Calculated properties

surface-hydroxylated m-HfO2(-111) (2.3 OH_t and 2.3 OH_br per nm²), O atom (bonded to S, and to Hf of the surface; one of 2 alike) of intact adsorbed MeSO3H, adsorption density 0.76 nm⁻²
functional: HSE06 ΔSCF on r2SCAN+rVV10 geometries
remark: not checked against measurements; at best metastable, as a reacted form is lower
O 1s CLS w.r.t. the S-bound O site of gas-phase MsOH: 0.07 eV

amorphous InGaZnO4 of low density (4.75 g/cm³), O atom (neighbours Ga at 1.80 Å (which has 4 O), Zn at 1.95 Å (4 O), In at 2.13 Å (5 O)), defect-free, quenched sample 7
functional: HSE06 ΔSCF on r2SCAN geometries
remark: not checked against measurements; a learned potential made the glass
O 1s core-level shift (CLS) from the mean O binding energy in the pristine film: -0.27 eV

amorphous In-Ga-Zn oxide (In:Ga:Zn = 2:1:2), O atom (neighbours Zn at 1.96 Å (which has 4 O), Zn at 2.06 Å (5 O), In at 2.11 Å (4 O), In at 2.17 Å (6 O)), defect-free, quenched sample 1
functional: HSE06 ΔSCF on r2SCAN geometries
remark: not checked against measurements; a learned potential made the glass
O 1s core-level shift (CLS) from the mean O binding energy in the pristine film: 0.33 eV

amorphous In-Ga-Zn-O (In:Ga:Zn = 2:1:1), O atom (neighbours Ga at 1.89 Å (which has 4 O), In at 2.07 Å (4 O), In at 2.30 Å (6 O); 2.07 Å from the defect) at an O vacancy (charge +2; the missing O was bonded to 4 In; nearest metals In at 2.1 Å, In at 2.2 Å, In at 2.6 Å, In at 2.9 Å and In at 3.5 Å)
functional: HSE06 ΔSCF on r2SCAN geometries
remark: not checked against measurements; a learned potential made the glass; without the cell's charged background, about 0.2 eV higher per unit of positive charge
O 1s core-level shift (CLS) from the mean O binding energy in the pristine film: 0.47 eV

bilayer of a-Al2O3 on top of a-In3GaZn2O8, mean line of the regular O atoms inside the amorphous Al2O3 in a stack
functional: HSE06 ΔSCF
remark: one small model of the interface; includes this model's interface dipole
O 1s XPS peak shift towards higher binding energy from the average position inside the amorphous In3GaZn2O8: 0.91 eV

amorphous ternary oxide containing indium and gallium in a mole ratio of 1 to 1, O atom (neighbours Ga at 1.81 Å (which has 4 O), In at 2.11 Å (5 O), In at 2.16 Å (5 O); 2.61 Å from the defect) at an O vacancy holding one H (charge +1; as H on metal; the missing O was bonded to 1 In and 3 Ga; nearest metals Ga at 1.8 Å, In at 2.0 Å, Ga at 2.5 Å, Ga at 2.7 Å and Ga at 3.0 Å)
functional: r2SCAN ΔSCF
remark: not checked against measurements; a learned potential made the glass; without the cell's charged background, about 0.2 eV higher per unit of positive charge
O 1s core-level shift (CLS) from the mean O binding energy in the pristine film: 0.00 eV

amorphous In-Ga-Zn oxide (In:Ga:Zn = 4:2:3), O atom (neighbours Ga at 1.83 Å (which has 4 O), Zn at 1.88 Å (4 O), In at 2.02 Å (5 O)), defect-free, quenched sample 2
functional: r2SCAN ΔSCF
remark: not checked against measurements; a learned potential made the glass
O 1s core-level shift (CLS) from the mean O binding energy in the pristine film: 0.30 eV

SiO2 on (001)-oriented Si0.75Ge0.25 strained to match the silicon lattice, O atom (bonded to 1 H at 0.96 Å and 1 Si at 1.61 Å with an angle of 121°; 5.3 Å into the amorphous SiO2 from the interface) in a stack
functional: HSE06 ΔSCF
remark: atoms' shifts narrowly missed their lab check; one small model of the interface; the alloy is an ordered stand-in
O 1s XPS peak shift towards higher binding energy from the average position inside the amorphous SiO2: -0.17 eV

amorphous HfO2 between TaN(001) electrodes, O atom (bonded to 4 Hf at 2.12 to 2.29 Å; 4.1 Å into the amorphous HfO2 from the electrode's outer plane) in a stack
functional: r2SCAN ΔSCF
remark: atoms' shifts narrowly missed their lab check; one small model of the interface; the shift's zero is unsure by a few tenths of an eV
O 1s XPS chemical shift referenced to the average binding energy of amorphous HfO2 sites 3 to 5.5 Å from the metal: 0.24 eV

bilayer of a-Al2O3 on top of a-SiO2, O atom (bonded to 1 H at 1.00 Å and 2 Al at 1.77 to 1.80 Å; bonded to the added H; 1.2 Å into the amorphous Al2O3 from the interface) at interstitial H (charge +1; 0.4 Å into the amorphous Al2O3 from the interface) in a stack
functional: HSE06 ΔSCF
remark: atoms' shifts narrowly missed their lab check; one small model of the interface
oxygen 1s binding energy minus its average over the interior of the amorphous Al2O3 lacking the defect: 2.65 eV

amorphous SiO2 surface with OH at an areal density of 4.1 nm⁻², O atom (in Cl2MoO; bonded to Mo) of the adsorbed product of the step O-H* + O-MoOCl3* → (O)2MoOCl2* + HCl (earlier: MoOCl4 binds at O-H and loses Cl as HCl), adsorption density 0.69 nm⁻²
functional: PBEsol ΔSCF on r2SCAN+rVV10 geometries
remark: not checked against measurements; one small patch, and a learned potential made the glass; the surface is metastable, as it has a lower form; the product may have lower forms
E_B(O 1s) − E_B(O 1s, O bonded to Mo in MoOCl4 gas): -1.02 eV

monoclinic zirconia, Pb_Zr center, charge 0, atom: O with 1 Pb at 2.17 Å and 3 Zr at 2.18 to 2.27 Å, 2.2 Å from the defect
functional: r2SCAN ΔSCF
remark: such values missed their lab check
O 1s BE shift referenced to the same crystallographic site in the pristine host: 0.04 eV
ΔE_B(O 1s) relative to the perfect-crystal O site average: 0.26 eV
initial-state component of the oxygen 1s XPS chemical shift, referenced to the same crystallographic site in the defect-free host: 0.31 eV
final-state contribution to the O 1s core-level shift relative to the same site in the perfect crystal: -0.27 eV

β-Si3N4 (0001) with surface densities of 6.0 nm⁻² for NH2 and 6.0 nm⁻² for NH, O atom (bonded to N of the surface; accepting 2 H bonds from N) of adsorbed atomic O, adsorption density 0.67 nm⁻²
functional: HSE06 ΔSCF on r2SCAN+rVV10 geometries
remark: not checked against measurements; at best metastable, as a reacted form is lower
O 1s core-level shift with respect to O bound to 2 H atoms in gaseous H2O: -5.38 eV

Si(001) channel with Al-doped HfO2/SiO2 as gate dielectric, O atom (bonded to 1 Al at 1.80 Å and 2 Hf at 2.10 to 2.13 Å; 2.5 Å into the amorphous HfO2 from the SiO2/HfO2 interface nearest the channel's lower face) in a stack
functional: r2SCAN ΔSCF on HSE06 geometries
remark: atoms' shifts narrowly missed their lab check; one small model of the interface; a final state kept from drawing electrons into an empty level; includes this model's interface dipole
O 1s core-level shift relative to the mean binding energy inside the amorphous SiO2 on the channel's top face: -0.19 eV

Al2O3 on the cation-terminated (001) face of In0.5Ga0.5As, O atom (bonded to 4 Al at 1.80 to 2.08 Å; 4.2 Å from the defect's centre; 4.2 Å into the amorphous Al2O3 from the interface) at an O vacancy (charge +2; 3.3 Å into the amorphous Al2O3 from the interface) in a stack
functional: PBEsol ΔSCF on HSE06 geometries
remark: atoms' shifts narrowly missed their lab check; one small model of the interface; the alloy is an ordered stand-in
O 1s core-level shift relative to the same atom in the defect-free structure: 1.41 eV
initial-state contribution to the O 1s core-level shift relative to the same atom without the defect: 1.56 eV
O 1s chemical shift due to final-state effects, relative to the same atom in the defect-free system: -0.15 eV

Si2N2O in Cmc21, P on Si's site, charge -1, atom: O with 1 P at 1.61 Å and 1 Si at 1.65 Å, 1.6 Å from the defect
functional: r2SCAN ΔSCF
remark: such values missed their lab check
ΔBE(O 1s) vs. defect-free bulk: -0.58 eV
initial-state component of the oxygen 1s XPS chemical shift, referenced to the defect-free host: -0.23 eV
final-state relaxation contribution to the O 1s BE shift from the perfect-lattice value: -0.35 eV